Calculated properties

| Formula | Space group | Theory | ΔE$_{f}$ [eV/atom] |
|---|---|---|---|
| SrCaCuSi$_{3}$ | Fmmm, No. 69 | DFT-r2SCAN | -0.55 |
| YbNi$_{2}$F$_{8}$ | C2, No. 5 | r2SCAN+U | -2.72 |
| Cs$_{2}$RbSrF$_{5}$ | Immm, No. 71 | DFT-r2SCAN | -3.25 |
| RaY2Si2S8 | Cc, no. 9 | DFT-r2SCAN | -1.68 |
| KScGeBr$_{6}$ | P$\bar{3}$1c, No. 163 | r2SCAN+rVV10 | -1.49 |
| YNbO$_{4}$ | I4$_{1}$/amd, No. 141 | DFT-r2SCAN | -3.34 |
| KGa2UCl8 | P2/m, no. 10 | r2SCAN+rVV10 | -1.62 |
| C$_{6}$H$_{6}$N$_{2}$O$_{4}$S | P2$_{1}$, No. 4 | r2SCAN+rVV10 | -0.26 |
| C$_{2}$H$_{3}$O$_{3}$PPb | R$\bar{3}$, No. 148 | r2SCAN+rVV10 | -0.98 |
| C$_{4}$H$_{2}$F$_{2}$N$_{2}$O$_{3}$ | P2$_{1}$2$_{1}$2$_{1}$, No. 19 | r2SCAN+rVV10 | -0.86 |
| Cs$_{2}$Rh$_{2}$NpS$_{6}$ | C2/m, No. 12 | r2SCAN+rVV10 | -1.22 |
| BaPd$_{6}$In$_{4}$ | P$\bar{6}$m2, No. 187 | DFT-r2SCAN | -0.58 |
| Ti$_{2}$NiAs | P2$_{1}$/m, No. 11 | DFT-r2SCAN | -0.75 |
| Mg$_{4}$PtAu$_{2}$ | R$\bar{3}$m, No. 166 | DFT-r2SCAN | -0.66 |
| LaAu4Ga3 | P4/mmm | DFT-r2SCAN | -0.51 |
| Ti2CSb | P63/mmc | DFT-r2SCAN | -0.77 |
| Sc3PtGe3 | C2/m | DFT-r2SCAN | -0.98 |
| MgIn$_{2}$HfO$_{6}$ | R3, No. 146 | DFT-r2SCAN | -2.60 |
| Ca$_{3}$LaSn$_{12}$ | P4/mmm, No. 123 | DFT-r2SCAN | -0.41 |
| PbGe$_{2}$Cl$_{6}$ | C2/c, No. 15 | r2SCAN+rVV10 | -1.06 |
| Sr5Ca2 | C2/m | DFT-r2SCAN | 0.02 |
| Pu$_{2}$P$_{3}$N$_{7}$ | P2$_{1}$2$_{1}$2, No. 18 | DFT-r2SCAN | -1.12 |
| Fr$_{2}$SnSeS$_{2}$ | C2/m, No. 12 | r2SCAN+rVV10 | -1.10 |
| Ca$_{2}$RuGa$_{2}$ | Immm, No. 71 | DFT-r2SCAN | -0.41 |